Calculations on an isolated W adatom on W(110) with 0.25 ML of Mg substituted into the surface layer with PBEsol (remark: the same calculation in r2SCAN+rVV10 missed its lab check on metal adatoms; the added element's arrangement is assumed) yield an adsorption energy relative to the free atom (negative = bound) of -7.873 eV.